Simulation summary

clean Ru(0001) surface versus an a-SiO2 surface with 4.1 OH groups per nm², initial uptake of tricarbonyl(trimethylenemethane)ruthenium after the inhibitor 2,2,6,6-tetramethyl-3,5-heptanedione (enol) (100 Pa; a full layer wherever it stays), precursor at 10 Pa; transition-state theory on optB88-vdW//r2SCAN+rVV10 (no better than guessing on published processes) (remark: r2SCAN+rVV10 missed its lab check on sticking probabilities; first steps on ideal surfaces, not a film's selectivity; one patch of a glass that a learned potential made; the reference surface relaxed to a lower form; the slab has a lower form; this approach missed its lab check on selectivity; uptake on Ru(0001) is rough; uptake on SiO2 is rough); log10(R_Ru(0001)/R_SiO2) for uptake at 150 °C: -15.2